DFT results

harmonic transition-state theory on optB88-vdW//rev-vdW-DF2 gives the reaction MoO(Cp)* → Mo(Cp)* + O* on Mo(111) (remark: the same calculation in rev-vdW-DF2 missed its lab check on barriers) a log10 of the forward rate constant in s⁻¹ (200 °C) of 6.9, a log10 of the forward rate constant in s⁻¹ (300 °C) of 8.1, a log10 of the forward rate constant in s⁻¹ (400 °C) of 8.9 and a log10 of the backward rate constant in s⁻¹ (300 °C, per site at unit coverages) of 5.1.
harmonic transition-state theory on optB88-vdW//rev-vdW-DF2 predicts that the surface reaction CH3C(C)CHC(C)CH2* + O* ⟶ CH3C(C)CHC(C)CH* + OH* on the Ru(0001) slab (remark: the same calculation in rev-vdW-DF2 missed its lab check on barriers) has a log10 of the forward rate constant in s⁻¹ (200 °C, per site at unit coverages) of -5.1, a log10 of the forward rate constant in s⁻¹ (300 °C, per site at unit coverages) of -1.9, a log10 of the forward rate constant in s⁻¹ (400 °C, per site at unit coverages) of 0.4 and a log10 of the backward rate constant in s⁻¹ (300 °C, per site at unit coverages) of 5.9.